monolayer WSe₂ capped with amorphous HfO₂, W atom (bonded to 5 Se at 2.50 to 2.52 Å; 2.6 Å from the defect's centre; 3.1 Å into the monolayer WSe2 from the other interface) at a Se vacancy (charge -1; spin moment 1 μB; 1.6 Å into the monolayer WSe2 from the interface) in a stack
functional: PBEsol ΔSCF on HSE06+D3(BJ) geometries
remark: atoms' shifts narrowly missed their lab check; one small model of the interface; the mean of any spin-split line
W 4f core-level shift relative to the same atom in the defect-free structure: -0.65 eV

amorphous indium gallium oxide with an atomic In:Ga ratio of 2:1, O atom (bonded to 1 In and 2 Ga; 2.93 Å from the defect) at interstitial H (charge -1; as a hydroxyl; nearest metals In at 2.4 Å, In at 2.5 Å, In at 2.5 Å, In at 2.6 Å and Ga at 3.0 Å)
functional: HSE06 on r²SCAN geometries
remark: such values missed their lab check; a learned potential made the glass; metals trap two of the electrons, and in HSE06 such forms are almost never as stable as charge +1; includes a lasting rearrangement of the glass; the sign means little, as η is near 1
electric quadrupole coupling constant C_Q of the O-17 nucleus: 3.98 MHz

Si₂=Se• centre in place of the Si₂=N• dangling bond near the interface of Si₃N₄ on the polar faces of Al₀.₂₅Ga₀.₇₅N, amorphous Si₃N₄ on Al₀.₂₅Ga₀.₇₅N(0001) (metal polarity), interface 1, 3.3 Å into the Si₃N₄
functional: HISS
remark: one site in one model; shallow levels aren't counted; includes a wider rearrangement of the stack; the carrier is trapped on other atoms nearby
thermodynamically stable charge state for EF at the Al₀.₂₅Ga₀.₇₅N valence band maximum: 2 e
charge state with the lowest formation energy for EF at the CBM of Al₀.₂₅Ga₀.₇₅N: -2 e

gaseous SiOI2, name: diiodooxosilicon
functional: binary-encounter-Bethe (BEB) theory on Hartree-Fock orbitals with an ωB97M-V threshold
remark: not checked against measurements
total ionization cross section at an incident electron energy of 12 eV: 0.594 Å²

layered h-Al₀.₇₅Sc₀.₂₅N (constrained flat) doped with 2.08 cat.% Si and with C on 2.08% of the anion sites, 0 GPa, Al₃₅Sc₁₂SiCN₄₇ quasirandom supercell, single configuration
functional: HSE06 on r²SCAN+rVV10 geometries
remark: not checked against measurements
VBM position with the wurtzite VBM as zero, anion-aligned: 0.84 eV
ΔEc relative to wurtzite (anion-aligned): -0.33 eV

Ga vacancy plus added H near the amorphous HfO₂/amorphous InGaZnO₄ interface, 1.0 Å from interface 1 on the amorphous InGaZnO₄ side
functional: HISS
remark: one site in one model; a metastable level in HSE06; includes a wider rearrangement of the stack; an unsure charge correction; the same calculation in HSE06 missed its lab check
ε(+3/+2) − E_VBM, a-InGaZnO₄: 2.36 eV

Gd-doped polar orthorhombic HfO₂ (Pca2₁) with Gd on 6.25% of cation sites and charge-compensating vacancies on 1.56% of O sites, epitaxial constraint: polar phase (111), biaxial strain +3%, orientation of lowest energy for this phase, 1 SQS, Hf₃₀Gd₂O₆₃
functional: GGA-PBEsol
remark: not checked against measurements
smallest of the three pseudocubic lattice parameters: 5.107 angstrom
intermediate-length cell edge in the pseudocubic setting: 5.117 angstrom
longest edge of the pseudocubic cell: 5.310 angstrom

gas-phase reaction Hf(SiH3)(OMe)3 → Hf(OMe)3 + SiH3
functional: a collision-limit estimate on CCSD(T)//PBE0-D3(BJ)
remark: not checked against measurements
log10 of the upper limit to the high-pressure-limit rate constant (s⁻¹) at 200 °C: -12.0
log10 of the upper limit to the high-pressure-limit rate constant (s⁻¹) at 300 °C: -6.6
log10 of the upper limit to the high-pressure-limit rate constant (s⁻¹) at 400 °C: -2.9

amorphous oxide with a metal composition of In:Ga:Zn = 2:1:3, Zn atom (with a share of the trapped electrons; neighbours O at 2.01, 2.04 and 2.14 Å; nearest metal In at 2.67 Å; 4.14 Å from the defect) at an O vacancy holding one H (charge -1; as H on metal; the missing O was bonded to 3 In; nearest metals In at 2.1 Å, In at 2.6 Å, In at 2.6 Å, Ga at 2.6 Å and Ga at 3.1 Å)
functional: r²SCAN
remark: a learned potential made the glass; the structure isn't a minimum in HSE06; it may ionize in a larger cell; metals trap two of the electrons, and in HSE06 such forms are almost never as stable as charge +1
change in s-orbital occupation in the atomic sphere relative to the same atom in the defect-free structure: 0.07

reaction Ir(cod)(Cp)* → Ir(cyclo[CCHCHCHCH])(cod)* + H* on Ir(211) precovered with 7.7 O per nm², 1.82 nm² cell, cod: 1,5-cyclooctadiene
functional: rev-vdW-DF2
remark: the barrier may be too low, as DFT didn't follow the whole path
transition-state C–H bond length for the bond being broken: 1.44 angstrom
absolute value of the transition-state imaginary frequency, frozen slab: 655 cm^-1
transition-state net Bader charge of the adsorbate: 0.59 e
zero-point energy correction to the forward activation energy: -0.11 eV

gas-phase abstraction Pt(CH3)2(cod) + Br → Pt(CH2)(CH3)(cod) + HBr, cod: 1,5-cyclooctadiene
functional: PBE0-D3(BJ)//ωB97X-D3(BJ)
remark: the same calculation in ωB97M-V missed its lab check on transition metals' reaction enthalpies
ΔHr(T = 298 K): 32.8 kJ/mol

MoO₂Br₂* → MoO₂Br* + Br* on Si-terminated tetragonal MoSi₂(112) with 6.5 Br/nm² preadsorbed, surface cell area 1.24 nm²
functional: optB88-vdW//rev-vdW-DF2
remark: the same calculation in rev-vdW-DF2 missed its lab check on clean surfaces' barriers; the layer has a lower arrangement that the search missed; the surface itself rearranges; no saddle, and the path may rise further
barrier along the proposed path, relative to the gas-phase reactant: -1.23 eV

N2O adsorbed on Mo(110) precovered with 1.1 PhMe per nm², surface cell area 1.75 nm²
functional: optB88-vdW//rev-vdW-DF2
remark: the same calculation in rev-vdW-DF2 missed its lab check on clean surfaces; an adsorbed state may be short-lived; it may split as it lands
adsorption energy (negative values indicate binding): -2.38 eV

hydroxyl-covered hexagonal La₂O₃(0001) bearing 10.0 OH groups per square nanometer, surface O atom (bonded to 5 La; 3.3 Å below the adsorbate-free surface's top heavy atom; one of 2 alike) beside reacted H2S (split into SH (on La) and H (on O)), adsorption density 0.83 nm⁻²
functional: r²SCAN ΔSCF on r²SCAN+rVV10 geometries
remark: its lab check passed, but had no case like this; one of several forms of this termination; the surface is metastable, as it has a lower form; the substrate's O line converged slowly; other products may be lower; a little less sure, as it converged slowly
ΔEB(O 1s) relative to the substrate line: -0.21 eV
final-state component of the O 1s CLS (referenced to the substrate line): -0.11 eV

clean α-Al₂O₃(0001), surface O atom (bonded to 3 Al, and to C of the adsorbate; level with the adsorbate-free surface's top heavy atom) beside intact adsorbed HCHO, adsorption density 0.73 nm⁻²
functional: r²SCAN on r²SCAN+rVV10 geometries
ground-state QTAIM charge of O: -1.41 e
q_Bader(O) with the core hole (hole charge included): -0.84 e

formation of OH* and H* from H₂O* on the Rh(211) slab with Cp preadsorbed at a surface density of 1.7 nm⁻², surface cell area 1.78 nm²
functional: RPBE//rev-vdW-DF2
remark: the search may have missed a lower arrangement of the layer; the clean surface's cell may differ in width
difference in gas-referenced transition-state energy between the covered and clean surfaces (covered − clean): 0.02 eV

HfN (Fm-3m), C trapped at a vacancy of N
functional: PBEsol on rescaled r²SCAN geometries
remark: not checked against measurements
log10 of the vacancy concentration per host atom required to trap 50% of the C at 100 °C: -84.7
log10 of the vacancy concentration per host atom required to trap 50% of the C at 400 °C: -46.7
log10 of the vacancy concentration per host atom required to trap 50% of the C at 800 °C: -29.0

cubic diamond (C), complex of a vacancy and a substitutional Ge atom, +1 charge state, S = 1/2, approximate C2h symmetry
functional: r²SCAN on HSE06 geometries
sum of C atomic spin populations: 1.01 electrons
sum of Ge atomic spin populations: -0.01 electrons

amorphous gallium zinc oxide with an atomic Ga:Zn ratio of 1:2, O atom (bonded to 1 Ga and 2 Zn; 2.56 Å from the defect) at interstitial H (charge -1; as H on metal; nearest metals Zn at 1.6 Å, Zn at 1.8 Å, Ga at 3.2 Å, Ga at 3.4 Å and Zn at 3.5 Å)
functional: LAK on r²SCAN geometries
remark: such values missed their lab check; a learned potential made the glass; usually not the lowest form at this charge; includes a lasting rearrangement of the glass
electric quadrupole coupling constant C_Q of the O-17 nucleus: 4.23 MHz

AlN(0001) with 3/4 ML of F (1 ML = one per top-layer Al atom), O atom (bonded to C, and to Al of the surface) of intact adsorbed acetylacetone (enol), adsorption density 1.00 nm⁻²
functional: r²SCAN+rVV10
remark: the slab has an unscreened polarization field; a bond of the surface opens
interatomic distance between bonded O and C atoms: 1.27 angstrom
O–Al(surf) bond length: 1.77 angstrom
height z (z = 0 at the top heavy atom of the adsorbate-free surface): -0.1 angstrom

interstitial Ge near the interface of HfO2/SiO2 on Si0.75Ge0.25(001) strained to Si, 2.3 Å into the amorphous SiO2 from interface 4, the lower (001) face of Si0.75Ge0.25 against SiO2, bonded to 3 O at charge +2, bonded to 1 H + 1 O + 1 Si at charge 0
functional: HSE
remark: one site in one model; the defect moves or rebonds away from this site
total spin magnetisation in charge state 0: 0.00 Bohr magnetons
d_min of the Ge atom (bond to H, q = 0): 1.570 angstrom
partial charge of the germanium atom from intrinsic atomic orbitals, charge state 0: 0.12 e

rutile TiO₂ (No. 136), Ru dopant on a Ti site, total spin moment of 1 μB in the +3 charge state and 2 μB in the +2 charge state
functional: HSE06 + one-dimensional multiphonon theory
remark: depends on the cell's size; the host also self-traps holes; from an extrapolated curve; such values missed their lab check badly, and real capture can be far faster
direct nonradiative multiphonon hole capture cross section at T = 300 K, initial charge state +2: 1.1e-16 cm²
direct nonradiative multiphonon hole capture cross section at T = 150 K, initial charge state +2: 1.1e-16 cm²
direct nonradiative multiphonon hole capture cross section at T = 450 K, initial charge state +2: 1e-16 cm²
hole capture coefficient Cp at 300 K by direct multiphonon capture, initial charge state +2: 7.7e-10 cm³/s
activation energy of the hole capture cross section near 300 K for charge state +2: 0.00 eV

hydrogen interstitial (H_i) in amorphous In-W oxide with In:W = 5:1, sample #4, 165 atoms
functional: DD-PBE0
remark: a learned potential made the glass; the activation energy is too high, to judge by measurements on In-Ga-Zn oxides
percolation barrier for migration, referenced to the deepest site, charge +1: 1.37 eV

O/D0_23-ZrAl₃(110) (Al-terminated), with O as atoms, surface cell area 1.47 nm²
functional: r²SCAN+rVV10//rev-vdW-DF2
remark: not checked against measurements
average formation energy per adsorbate at a coverage of 0.7 nm⁻², relative to gas-phase O₂: -4.40 eV